{"compound": "freestanding (001)-oriented Hf0.5Zr0.5O2 thin film 6 cation layers thick, cut from the ferroelectric orthorhombic Pca2_1 phase", "system": "P ∥ c, alternating Hf/Zr planes, 1 H2O(ads) per face and 1 H⁺ moved (P+ face → P− face) per 26 Å²", "method": "PBEsol on r2SCAN+rVV10 geometries", "remark": "not checked against measurements; rough, as the bare film leaves this phase", "reaction energy ΔE_rxn for H2O uptake (per cell, bare-film reference, negative if downhill) [eV]": -2.505}